Calculated properties

[SCAN] α-NaOH [Cmcm, #63], (001) biaxial strain, ε = +1.5%: electron effective mass = 0.50 m_e
[optB88-vdW] Sc5InN6 [Cmmm], +1.5% biaxial strain in the (100) plane: electron effective mass = 0.29 m_e
[DFT-PBEsol] hafnium tin oxide (HfSn3O8) [P2/m, #10], at the lattice parameters of HfTi3O8: electron effective mass = 0.32 m_e
[DFT-PBE] GeZrTi2O8 [I-4m2, #119], at the lattice parameters of HfZrTi2O8: electron effective mass = 0.85 m_e
[DFT-PBE] barium zirconium titanium oxide (Ba3ZrTi2O9) [Amm2, #38], ε_[100] = -1%, uniaxial: electron effective mass = 0.84 m_e
[DFT-PBE] Sn3PO4F3 [R3, #146], ε_[1-100] = -0.8%, uniaxial (remark: doubtful): electron effective mass = 0.87 m_e
[revPBE] ordered Sn0.25Ge0.5Si0.25O2 [Cmm2, #35]: electron effective mass = 0.26 m_e
[PBE+D3(BJ)] beta-Si3N4, biaxially strained by +1% in the (10-10) plane, cell otherwise fixed: electron effective mass = 0.50 m_e [experiment: Si3N4 (amorphous): electron mass = 0.5 m_e (film, approximate value)]
[PBE+SOC] SnSSe, two-dimensional structure, strained +3% along both in-plane axes: electron effective mass = 0.38 m_e
[DFT-PBE] LiNiO6Cl [P312, #149], biaxially strained by +2% in the (11-20) plane, cell otherwise fixed: electron effective mass = 2.74 m_e
[DFT-PBE] T2-MgAl2C2 [P-3m1, #164], (0001) biaxial strain, ε = -1.2%: electron effective mass = 0.36 m_e
[DFT-PBEsol] KGe2Br5 [I4/mcm, #140], at the lattice parameters of KSn2Br5 (remark: doubtful): electron effective mass = 0.35 m_e
[DFT-r2SCAN] silver copper chloride (Ag3CuCl4) [R-3m, #166]: electron effective mass = 0.29 m_e
[DFT-PBEsol] CHfSiO6 [P1, #1]: electron effective mass = 1.96 m_e
[mBJ] Y3Si6N11 [P4bm], -1% uniaxial strain along [001]: electron effective mass = 2.15 m_e
[DFT-PBE] NaLaZr2O6 [I-42m], -1.5% biaxial strain in the (001) plane (remark: doubtful): electron effective mass = 1.27 m_e
[DFT (LDA)] ordered LiTa0.5Nb0.5O3 [C2, #5], biaxially strained by +2% in the (100) plane, cell otherwise fixed (remark: doubtful): electron effective mass = 3.38 m_e
[DFT-PBE] Rb2KBiF6 [Fm-3m]: electron effective mass = 2.54 m_e
[DFT (LDA)] ZnSiO3 [Ibam, #72]: electron effective mass = 0.45 m_e
[DFT-PBE] ordered PbZr0.5Ti0.5O3 [P4/mmm, #123] (remark: doubtful): electron effective mass = 0.79 m_e
[DFT-PBEsol] Sc3BN4 [Pm, #6]: electron effective mass = 0.87 m_e
[LAK] W2MoO9 [Cmmm] (remark: doubtful): electron effective mass = 0.29 m_e
[DFT-PBE] K4SnTe4 [P-43m] (remark: doubtful): electron effective mass = 0.45 m_e
[DFT-PBEsol] ordered Sc0.625In0.25Ga0.125N [Cm, #8], uniaxial strain ∥ [100]: +1.5%, transverse dimensions constant: electron effective mass = 0.42 m_e